Computed values

compound	case	functional	remark	quadrupole coupling eQVzz/h of ²⁷Al [MHz]	net spin on the atom (in its Voronoi cell) [electrons]
wurtzite aluminum nitride	Ga_{Al}-Ge_{Al} associate, charge 0, spin 1/2, about Cs symmetry, nucleus: Al with 4 N at 1.89 to 1.91 Å, 2.93 Å from the atom with the most spin, mean of 2 alike	DD-PBE0 on HSE06 geometries	this charge is never the stable one	-1.73	0.031